crystal; symmetry; system; theory; CBM depth below vacuum [eV]
NaGeP; P63mc; (11-20) surface, 7.2 Å film; LDA; 3.31
(010) orthorhombic Ag2GeSTe2 surface; Cmc21, orthorhombic; 10.9 Å slab; TM; 4.48
(100) tetragonal Rb4OBr2 surface; I4/mmm, tetragonal; 8.1 Å slab; r2SCAN; 1.37
(11-20) rhombohedral AgBr3 surface; R-3m, rhombohedral; 12.5 Å slab; r2SCAN; 5.66